Computed values

With r²SCAN+rVV10, we obtain for Y substituting for Nb in 1T-NbSe2 (space group P-3m1) (1 in 9) a substitution energy of -1.6 eV. With PET-MAD-S 1.6 (machine-learned potential), we obtain for Sc on a lattice site in Rh (site fraction 1/27) a substitution energy of -2.5 eV. Calculations on Ge-site Sb (next to 4 Ir and 2 Pt) in Ge4 Ir3 Pt1 (space group Pm, #6) (site fraction 1/16) with PBEsol yield a substitution energy of 0.4 eV. With GAM, we obtain for Al-site Ga (site 1 of 2) in Al4 Co2 Cu1 Ni1 (space group Amm2, #38) (site fraction 1/16) a substitution energy of 0.0 eV.